asymmetric 48.2° grain boundary (5 -7 1)/(-1 -1 1) (Σ15) in L12 Al3Sc | GGA-PBEsol (remark: not checked against measurements) | GBE: 1.08 J/m^2